* PtSn2S2Se4 (#156), substitutional bismuth impurity at the sulfur site (next to 3 Pt), 1 out of 8: r2SCAN+rVV10 substitution energy E_sub 0.64 eV
* TiS (titanium monosulfide) (#194), substitutional zirconium impurity at the titanium site, 1 out of 18: GGA-PBEsol substitution energy E_sub 0.02 eV
* C15 Co2Hf, substitutional nickel impurity at the cobalt site, 1 out of 16: GGA-PBEsol substitution energy E_sub -0.11 eV
* In7AlAs3Sb5 (P3m1), B substituting for Al, 1 in 4: GGA-PBEsol substitution energy E_sub 3.10 eV
* PdTiSi (#62), substitutional aluminum impurity at the silicon site, 1 out of 8: SevenNet-l3i5+D3(BJ) (machine-learned potential) substitution energy E_sub 1.04 eV
* TiS2 (titanium disulfide) (#141), substitutional gold impurity at the titanium site, 1 out of 8: PET-MAD-S 1.6 (machine-learned potential) substitution energy E_sub 5.45 eV
* atokite (SnPd3), substitutional yttrium impurity at the tin site, 1 out of 8: rev-vdW-DF2 (remark: doubtful: it includes the strain energy of another functional's geometry) substitution energy E_sub -1.95 eV
* CuYBC (#129), substitutional manganese impurity at the copper site, 1 out of 8: r2SCAN+rVV10 (remark: doubtful: it includes the strain energy of another functional's geometry) substitution energy E_sub 0.35 eV
* TiZrSi (#157), substitutional germanium impurity at the silicon site (next to 6 Ti and 3 Zr), 1 out of 9: GGA-PBEsol substitution energy E_sub 0.22 eV
* Ti8C3N4 (#12), substitutional phosphorus impurity at the carbon site (site 2 of 2), 1 out of 6: r²SCAN substitution energy E_sub 1.99 eV
* GaZn2NiIr2Zr3 (#8), substitutional hafnium impurity at the zirconium site (site 1 of 2), 1 out of 9: rVV10 (remark: doubtful: it includes the strain energy of another functional's geometry) substitution energy E_sub 0.03 eV
* CoIrSr2Si2 (#115), substitutional ruthenium impurity at the iridium site, 1 out of 4: HSE (remark: doubtful: it includes the strain energy of another functional's geometry) substitution energy E_sub 0.63 eV